- D022 TiAl3 in I4/mmm, at 300 K: r²SCAN frequency below which heat is carried (50%) 210 cm-1, frequency below which heat is carried (90%) 291 cm-1
- alpha-PbO2-type germanium dioxide, for T = 300 K: r²SCAN frequency below which heat is carried (50%) 107 cm-1, frequency below which heat is carried (90%) 303 cm-1
- Mg3HgS4 in Pmn21, at 300 K: r²SCAN frequency below which heat is carried (50%) 31 cm-1, frequency below which heat is carried (90%) 159 cm-1
- Ba1 Bi1 O6 Sb1 in P3̄1c, for T = 600 K: r²SCAN frequency below which heat is carried (50%) 55 cm-1, frequency below which heat is carried (90%) 219 cm-1
- strontium technetium oxide Sr₂TcO₄ in I4/mmm, for T = 300 K: r²SCAN frequency below which heat is carried (50%) 78 cm-1, frequency below which heat is carried (90%) 405 cm-1
- delafossite cuprous chromite, for T = 300 K: r2SCAN+U frequency below which heat is carried (50%) 112 cm-1, frequency below which heat is carried (90%) 255 cm-1
- YTiSbO6 in P-31c, at 300 K: r²SCAN frequency below which heat is carried (50%) 72 cm-1, frequency below which heat is carried (90%) 180 cm-1
- Ge1 P4 Sn1 Zn2 in I4̄, for T = 300 K: r²SCAN frequency below which heat is carried (50%) 52 cm-1, frequency below which heat is carried (90%) 88 cm-1
- sigma-Nb₂Al, for T = 600 K: r²SCAN frequency below which heat is carried (50%) 80 cm-1, frequency below which heat is carried (90%) 130 cm-1
- silver magnesium platinum oxide AgMgPt₂O₆ in Cmmm, for T = 600 K: r²SCAN frequency below which heat is carried (50%) 81 cm-1, frequency below which heat is carried (90%) 234 cm-1
- lanthanum copper aluminum sulfide La₂CuAlS₅ in Cmc2₁, for T = 600 K: r²SCAN frequency below which heat is carried (50%) 50 cm-1, frequency below which heat is carried (90%) 169 cm-1
- ScIn2CrO6 in R3, at 300 K: r2SCAN+U frequency below which heat is carried (50%) 68 cm-1, frequency below which heat is carried (90%) 130 cm-1
- In₂Si₂O₇ (indium disilicate) in Fd3̄m, for T = 600 K: r²SCAN frequency below which heat is carried (50%) 205 cm-1, frequency below which heat is carried (90%) 600 cm-1
- F1 O4 V1 Zr1 in C2/m, for T = 300 K: r²SCAN frequency below which heat is carried (50%) 82 cm-1, frequency below which heat is carried (90%) 354 cm-1
- layered lithium cobalt oxide, for T = 300 K: r2SCAN+U frequency below which heat is carried (50%) 198 cm-1, frequency below which heat is carried (90%) 325 cm-1
- M-erbium tantalate, for T = 600 K: r²SCAN frequency below which heat is carried (50%) 70 cm-1, frequency below which heat is carried (90%) 384 cm-1
- quaternary Heusler TiFeCoAl, for T = 600 K: r²SCAN frequency below which heat is carried (50%) 189 cm-1, frequency below which heat is carried (90%) 282 cm-1
- As1 Cr1 O1 Si1 in Pmc2₁, for T = 300 K: r²SCAN frequency below which heat is carried (50%) 59 cm-1, frequency below which heat is carried (90%) 174 cm-1
- I1 Nd3 S8 Si2 in C2/c, for T = 300 K: r²SCAN frequency below which heat is carried (50%) 33 cm-1, frequency below which heat is carried (90%) 122 cm-1
- MgB₄O₇ (magnesium tetraborate) in Cmcm, for T = 300 K: r²SCAN frequency below which heat is carried (50%) 132 cm-1, frequency below which heat is carried (90%) 305 cm-1
- CoGe(BO3)2 in R-3, at 300 K: r2SCAN+U frequency below which heat is carried (50%) 113 cm-1, frequency below which heat is carried (90%) 238 cm-1
- CuZnP2O7 in P-1, at 600 K: r²SCAN frequency below which heat is carried (50%) 60 cm-1, frequency below which heat is carried (90%) 242 cm-1
- orpiment (arsenic trisulfide), for T = 300 K: r2SCAN+rVV10 frequency below which heat is carried (50%) 47 cm-1, frequency below which heat is carried (90%) 99 cm-1
- Sb₂S₃ (antimony trisulfide) in P2₁/c, for T = 300 K: r2SCAN+rVV10 frequency below which heat is carried (50%) 36 cm-1, frequency below which heat is carried (90%) 94 cm-1
- ordered inverse spinel magnesium gallate in P4₁22, for T = 600 K: r²SCAN frequency below which heat is carried (50%) 77 cm-1, frequency below which heat is carried (90%) 137 cm-1
- Cs-In compound CsIn₃ in I4̄m2, for T = 300 K: r²SCAN frequency below which heat is carried (50%) 20 cm-1, frequency below which heat is carried (90%) 59 cm-1
- ThNiSn in F-43m, at 300 K: r²SCAN frequency below which heat is carried (50%) 63 cm-1, frequency below which heat is carried (90%) 106 cm-1
- Al1 Ca1 H1 Si1 in P3m1, for T = 600 K: r²SCAN frequency below which heat is carried (50%) 104 cm-1, frequency below which heat is carried (90%) 220 cm-1
- Li₂O (lithium oxide) in Fm3̄m, for T = 600 K: r²SCAN frequency below which heat is carried (50%) 248 cm-1, frequency below which heat is carried (90%) 475 cm-1
- potassium scandium oxide KScO₂ in R3̄m, for T = 600 K: r²SCAN frequency below which heat is carried (50%) 119 cm-1, frequency below which heat is carried (90%) 311 cm-1
- Ca1 S1 Se1 Sr1 in R3m, for T = 300 K: r2SCAN+rVV10 frequency below which heat is carried (50%) 69 cm-1, frequency below which heat is carried (90%) 138 cm-1
- calcium telluride Ca₆Te₅ in C2/m, for T = 300 K: r2SCAN+rVV10 frequency below which heat is carried (50%) 42 cm-1, frequency below which heat is carried (90%) 84 cm-1